DFT results

Task: estimate the r2SCAN + dilute-defect thermodynamics result for hexagonal pentatitanium trisilicide (Ti5Si3) (space group P63/mcm) (0.2 at.% excess Si) (remark: this method missed its lab check on diffusion in compounds; a lower path may exist; uses lower magnetic states in which it wasn't relaxed).
Answer: effective activation energy for diffusion in the basal plane via the Si antisite-vacancy pair at 300 °C (formation + migration) 5.46 eV, effective activation energy for diffusion in the basal plane via the Ti antisite-vacancy pair at 300 °C (formation + migration) 11.10 eV, Ea,eff(Si_i, basal, 300 °C), formation + migration 4.59 eV and Ea,eff(Ti_i, basal, 300 °C), formation + migration 6.41 eV